First-principles data

* Ru4ZnP2 in Pnma: r2SCAN meta-GGA states at the Fermi level per eV per atom of its element (Ru 4d) 0.27, states at the Fermi level per eV per atom of its element (Zn 3d) 0.002, states at the Fermi level per eV per atom of its element (P 3p) 0.024
* Y6In2Al in P-62m: r2SCAN meta-GGA states at the Fermi level per eV per atom of its element (Y 4d) 0.76, states at the Fermi level per eV per atom of its element (In 5s) 0.018, states at the Fermi level per eV per atom of its element (In 5p) 0.28, states at the Fermi level per eV per atom of its element (Al 3p) 0.37